The point defect Se_{Br} (site 1 of 3) in NaGaBr4 in No. 62 (1/16 substitution) was studied in r2SCAN+D3(BJ)-ATM, where its total magnetic moment per cell equals 1 μ_B and its maximum site-projected spin moment equals 0.540 μ_B. The (100) surface plane of NaMg2AlS4 in No. 121 (15.0 Å slab) was studied in PBEsol, where its surface energy σ equals 0.74 J/m2. The (100) surface plane of ScPdCu in No. 63 (6.4 Å slab) was studied in r2SCAN+D3(BJ)-ATM, where its electronic density of states near the Fermi level (within about 0.2 eV) equals 0.488 states/eV per atom. A neutral Zr-on-Sb antisite (4-fold site) in Zr3Pt4Sb4 in I-42m (33-atom cell) was studied in r²SCAN, where its mean outward displacement of first-shell atoms from the defect site equals -0.094 angstrom and its maximum host-atom displacement Δr_max equals 0.173 angstrom. Within r²SCAN, Li substituting for Ge (site 2 of 3) in SnGeSe2 in P3m1 (1 in 9) is found to have a unit cell dimension a of 4.051 angstrom, a cell length c of 21.38 angstrom, an average nearest-neighbor distance at the 6-coordinate dopant site of 2.910 angstrom and a ΔV/V (per-atom volumes) of -1.804 %. Within rSCAN, Mg2HfZrRh2Ga2 in P-4m2 is found to have an electronic density of states near the Fermi level (within about 0.4 eV) of 0.421 states/eV per atom. Zr3Te in No. 123 was studied in HISS, where its calculated bandgap energy equals 0.00 eV. Within r²SCAN, the (100) surface plane of Mn3Fe in No. 139 (3.5 Å slab) is found to have a net magnetic moment μ of 3.54 μB per atom. Within LDA, the point defect As_{Te} (2-fold site) in a sheet of GeTe (1/16 substitution) (remark: doubtful: it includes the strain energy of another functional's geometry) is found to have a ΔE_sub of 0.71 eV. PdNi2AuIn6 in Pm was studied in r²SCAN, where its unit cell dimension a equals 5.482 angstrom, its length of lattice vector b equals 4.513 angstrom, its cell length c equals 7.850 angstrom, its crystallographic density Dx equals 9.488 g/cm³, its average nearest-neighbor distance ⟨dNN⟩ equals 2.708 angstrom and its conventional unit-cell parameter β equals 90.68 °. Within r²SCAN, the point defect Si_{Co} in Heusler FeCo2Ge (1/16 substitution) is found to have a ΔE_sub of 2.61 eV. Within r²SCAN, the (100) surface plane of MgPtGa3 in No. 107 (5.7 Å slab) is found to have a surface energy σ of 0.98 J/m2. The point defect Te_{As} in K3BAs2 in No. 15 (1/8 substitution) was studied in vdW-DF2, where its total magnetic moment per cell equals 1 μ_B and its maximum site-projected spin moment equals 0.215 μ_B. Within r²SCAN, the point defect As_{i}× in ordered GaP0.375As0.625 in No. 3 (cell size N_atoms = 32) is found to have a maximum host-atom displacement Δr_max of 1.233 angstrom. A neutral C-on-N antisite in Rb2HgC4N4 in I41/amd (44-atom cell) was studied in r²SCAN, where its total magnetic moment per cell equals 1 μ_B and its maximum site-projected spin moment equals 0.201 μ_B. The (11-20) surface of CdZn2STe2 in P3m1 (8.5 Å film) was studied in LDA, where its IP equals 5.65 eV. Ba substituting for Rb in Rb2NiCl5 in I4mm (1 in 8) was studied in r²SCAN, where its unit cell dimension a equals 7.101 angstrom, its cell length c equals 9.331 angstrom, its average nearest-neighbor distance at the 10-coordinate dopant site equals 3.302 angstrom and its ΔV/V (per-atom volumes) equals -0.435 %. ordered W0.6Mo0.4S2 in No. 8 was studied in r2SCAN+D3(BJ), where its hole eff. mass (directional harmonic avg.) equals 0.675 mₑ. InGa2Te3 in No. 12 was studied in r2SCAN+D3(BJ), where its electron effective mass equals 0.26 mₑ. Ta5Cu in C2/m was studied in PBEsol (remark: without LO-TO splitting), where its ω_max(Γ) equals 184 cm-1. The point defect Pt_{Au} in Au2CuSn3 in No. 63 (x_Pt = 25%) was studied in MS-B86bl, where its electronic density of states near the Fermi level (within about 0.4 eV) equals 0.374 states/eV per atom. The (0001) surface of Ba3RhC3N3 in P63/m (11.5 Å film) was studied in HSE06, where its calculated bandgap energy equals 0.21 eV. The point defect Se_{Br} in vacancy-ordered double perovskite Cs2TeBr6 (1/24 substitution) was studied in PBEsol+D3, where its ΔE_sub equals 2.52 eV. Within rev-vdW-DF2, CdHg5O6 in No. 2 (remark: doubtful) is found to have a hole eff. mass (directional harmonic avg.) of 1.140 mₑ.